| compound | space group | system | functional | remark | CBM effective mass [m0] |
|---|---|---|---|---|---|
| C<sub>14</sub>F<sub>8</sub>S<sub>2</sub> | P2<sub>1</sub>/c | - | r²SCAN+D3(BJ) | - | 4.37 |
| CO2 | Pa-3 | -1.5% uniaxial strain along [110] | HLE17 | - | 0.83 |
| Ca<sub>2</sub>NbN<sub>3</sub> | C2/c | - | GGA-PBEsol | doubtful | 1.07 |
| HfZr<sub>2</sub>GeS<sub>8</sub> | C222 | - | MS1 | - | 0.58 |
| sulphur | P3<sub>2</sub>21 | external pressure of 0.5 GPa | PBEsol+D3(BJ) | - | 0.72 |
| BeCd3S4 | I-42m | +1% uniaxial strain along [110] | r²SCAN | - | 0.20 |
| Pb<sub>5</sub>MgSeTe<sub>5</sub> | P3m1 | - | GGA-PBEsol | - | 0.19 |
| ZrSn<sub>2</sub>S<sub>4</sub>Se<sub>2</sub> | Cm | +1.6% [010] uniaxial strain | LAK | - | 0.79 |
| tungsten(VI) oxytetrabromide | I4 | (001) plane strained biaxially by -2.25%, remaining dimensions unchanged | r²SCAN+rVV10 | - | 0.91 |
| Pb2Be2S3Se | R3m | - | r²SCAN | - | 0.53 |
| Mg3TeSe2 | Immm | +2% biaxial strain in the (010) plane | WC | - | 0.26 |
| KNaUCl6 | Cm | - | r²SCAN | doubtful | 8.22 |